DFT (LDA) predicts that the polar Pca2₁ phase of HfO2 with 6.25 cat.% Ti ((111) film, 0% biaxial strain, one Hf30Ti2O64 SQS) (remark: not checked against measurements) has an a-axis lattice parameter of 5.172 angstrom, a lattice parameter b of 4.956 angstrom and a c lattice parameter of 4.979 angstrom.
DFT (LDA) predicts that rock salt GaN with Li on 12.5% of the cation sites and Nb on 12.5% of the cation sites (stress-free, one quasi-random Ga36Li6Nb6N48 cell) (remark: not checked against measurements) has an a-axis lattice parameter of 4.223 angstrom.
r2SCAN+rVV10 gives perovskite BaTiO3 with 5 Sn for Ti in 8 formula units (one quasi-random cell, stress-free, space group Amm2, pseudocubic axes a ≤ b ≤ c) (remark: not checked against measurements) a cell length a of 4.057 angstrom, a b of 4.091 angstrom, a unit cell parameter c of 4.091 angstrom, a cell volume per formula unit of 67.89 Å^3, an average cation–anion–cation bond angle between linked octahedra of 177.2 degrees and a max. cell-angle deviation from 90° of 0.1 degrees.
DFT-PBEsol predicts that erbium-doped ZrO2 in the polar Pca2_1 phase, Er on 6.25% of cation sites with compensating V_O on 1.56% of O sites (fully relaxed Zr30Er2O63 supercell, one special quasi-random structure) (remark: not checked against measurements) has an a-axis lattice parameter of 5.265 angstrom, a lattice parameter b of 5.064 angstrom and a c lattice parameter of 5.097 angstrom.
r2SCAN+rVV10 predicts that TiO2:Lu (rutile, 2 Lu_Ti + 1 V_O in 16 f.u.) (lowest-energy configuration found, relaxed to zero stress, space group P1, parent rutile axes with a ≤ b) (remark: not checked against measurements; the rutile cell can't hold a distortion that may lower it) has a cell length a of 4.623 angstrom, a b of 4.642 angstrom, a unit cell parameter c of 3.025 angstrom, a cell volume per formula unit of 32.43 Å^3 and a max. cell-angle deviation from 90° of 2.4 degrees.
r2SCAN+rVV10 predicts that perovskite (SrTiO3)_4 containing 3 substitutional Ba at Sr positions (lowest arrangement found, (001) film at 0% biaxial strain, space group Pm, pseudocubic axes a ≤ b) (remark: not checked against measurements; for one orientation of the dopants) has a cell length a of 3.978 angstrom, a b of 3.978 angstrom, a unit cell parameter c of 3.977 angstrom, a cell volume per formula unit of 62.93 Å^3, an average cation–anion–cation bond angle between linked octahedra of 173.1 degrees and a max. cell-angle deviation from 90° of 0.1 degrees.
r2SCAN+rVV10 predicts that Ruddlesden-Popper Sr2TiO4 with 4 Pb for Sr in 4 formula units (lowest arrangement found, stress-free, space group P21/m, the ideal Ruddlesden-Popper cell's axes a ≤ b) (remark: not checked against measurements) has a cell length a of 3.892 angstrom, a b of 4.001 angstrom, a unit cell parameter c of 12.550 angstrom, a cell volume per formula unit of 97.33 Å^3, an average cation–anion–cation bond angle between linked octahedra of 173.1 degrees and a max. cell-angle deviation from 90° of 5.1 degrees.
DFT-PBEsol gives TiO2 (anatase, 8 f.u.) with Er on 1 of the Ti sites and F on 1 of the O sites (minimum-energy configuration among those tried, stress σ = 0, SG Cm, ideal anatase axes a ≤ b) (remark: not checked against measurements) a cell length a of 3.776 angstrom, a b of 3.820 angstrom, a unit cell parameter c of 9.970 angstrom, a cell volume per formula unit of 35.95 Å^3 and a max. cell-angle deviation from 90° of 0.2 degrees.
DFT-HSE06 predicts that wurtzite GaN alloyed with Sc at 12.5% of the cation sites (fully relaxed Ga42Sc6N48 supercell, one special quasi-random structure) has an a-axis lattice parameter of 3.227 angstrom and a c lattice parameter of 5.198 angstrom.
DFT-PBEsol gives planar-constrained hexagonal h-GaN with 25% of the cations replaced by Ca and 12.5% by Ta (fully relaxed Ga30Ca12Ta6N48 supercell, one special quasi-random structure) (remark: not checked against measurements) an a-axis lattice parameter of 3.555 angstrom and a c lattice parameter of 4.570 angstrom.
DFT (LDA) gives polar o-ZrO2 co-doped on the cation sublattice with Ga (3.12%) and Ta (3.12%) (fully relaxed Zr30GaTaO64 supercell, one special quasi-random structure) (remark: not checked against measurements) an a-axis lattice parameter of 5.210 angstrom, a lattice parameter b of 5.004 angstrom and a c lattice parameter of 5.022 angstrom.
DFT (LDA) predicts that polar orthorhombic (Pca21) HfO2 with uncompensated vacancies on 3.12% of the O sites ((111) film at +2% biaxial strain, Hf32O62 cell) (remark: not checked against measurements) has an a-axis lattice parameter of 5.226 angstrom, a lattice parameter b of 5.018 angstrom and a c lattice parameter of 5.010 angstrom.
DFT-r2SCAN gives planar-constrained hexagonal h-Ga0.75Sc0.25N with 16.7% of the cations replaced by La (fully relaxed Ga28Sc12La8N48 supercell, one special quasi-random structure) (remark: not checked against measurements) an a-axis lattice parameter of 3.560 angstrom and a c lattice parameter of 4.862 angstrom.
DFT (LDA) predicts that wurtzite Al0.83Sc0.17N alloyed with Y at 2.08% of the cation sites (fully relaxed Al39Sc8YN48 supercell, one special quasi-random structure) (remark: not checked against measurements) has an a-axis lattice parameter of 3.175 angstrom and a c lattice parameter of 4.976 angstrom.
DFT-HSE06 gives wurtzite-type ZnO containing In at 4.17% of cation sites and charge-balancing cation vacancies at 2.08% of cation sites (fully relaxed Zn45In2O48 supercell, one special quasi-random structure) (remark: not checked against measurements) an a-axis lattice parameter of 3.268 angstrom and a c lattice parameter of 5.219 angstrom.
r2SCAN+rVV10 gives planar-constrained hexagonal h-Al0.67Sc0.33N with 4.17% of the cations replaced by Lu (fully relaxed Al30Sc16Lu2N48 supercell, one special quasi-random structure) (remark: not checked against measurements) an a-axis lattice parameter of 3.451 angstrom and a c lattice parameter of 4.321 angstrom.
DFT (LDA) gives polar orthorhombic Hf0.5Zr0.5O2 (Pca2₁) with N on 3.12% of anion sites, charge-compensated by vacancies on 1.56% of O sites ((001) film, 0% biaxial strain, one Hf16Zr16O61N2 SQS) (remark: not checked against measurements) an a-axis lattice parameter of 5.194 angstrom, a lattice parameter b of 4.999 angstrom and a c lattice parameter of 5.032 angstrom.
DFT-PBEsol predicts that TiO2 (anatase, 8 f.u. cell, 6 Ge in place of Ti) (single stress-free SQS cell, C2/m, axes as in undistorted anatase, a ≤ b) (remark: not checked against measurements) has a cell length a of 3.720 angstrom, a b of 3.733 angstrom, a unit cell parameter c of 9.288 angstrom, a cell volume per formula unit of 32.25 Å^3 and a max. cell-angle deviation from 90° of 0.1 degrees.
DFT (LDA) predicts that rock salt AlN with Mg on 12.5% of the cation sites and Sn on 12.5% of the cation sites (stress-free, one quasi-random Al36Mg6Sn6N48 cell) (remark: not checked against measurements) has an a-axis lattice parameter of 4.126 angstrom.
When NbZn3 (Pm-3m) is measured, a = 3.934 Å (cubic, ordered Cu3Au-type arrangement, X-ray powder diffraction). RPBE gives L12 NbZn3 an a-axis length of 3.975 angstrom.
DFT (LDA) predicts that yttrium-doped ZrO2 in the polar Pca2_1 phase, Y on 6.25% of cation sites with compensating V_O on 1.56% of O sites ((001) film, +3% biaxial strain, one Zr30Y2O63 SQS) (remark: not checked against measurements) has an a-axis lattice parameter of 5.377 angstrom, a lattice parameter b of 5.183 angstrom and a c lattice parameter of 4.962 angstrom.
DFT (LDA) predicts that Ca/Si co-substituted wurtzite GaN with cation-site fractions of 8.33% Ca and 8.33% Si ((0001) film, +2% biaxial strain, one Ga40Ca4Si4N48 SQS) (remark: not checked against measurements) has an a-axis lattice parameter of 3.240 angstrom and a c lattice parameter of 5.108 angstrom.
r2SCAN+rVV10 predicts that polar orthorhombic (Pca21) ZrO2 with Ti on 6.25% of the cation sites ((001) film at -1% biaxial strain, one quasi-random Zr30Ti2O64 cell) (remark: not checked against measurements) has an a-axis lattice parameter of 5.212 angstrom, a lattice parameter b of 4.990 angstrom and a c lattice parameter of 5.098 angstrom.
DFT (LDA) gives wurtzite GaN alloyed with Lu at 33.3% of the cation sites ((0001) film, +1% biaxial strain, one Ga32Lu16N48 SQS) (remark: not checked against measurements) an a-axis lattice parameter of 3.360 angstrom and a c lattice parameter of 5.157 angstrom.